1. wurtzite AlN (P63mc), O on N's site next to Ti on Al's site, charge 0, spin 1, about Cs symmetry, nucleus: Al with 4 N at 1.84 to 1.90 Å, 3.16 Å from the atom with the most spin, mean of 2 alike: r2SCAN on HSE06 geometries (remark: the isotropic part lacks core polarization) isotropic ²⁷Al hyperfine coupling a 14.1 MHz, axial ²⁷Al hyperfine coupling b (A∥ = a + 2b) 0.93 MHz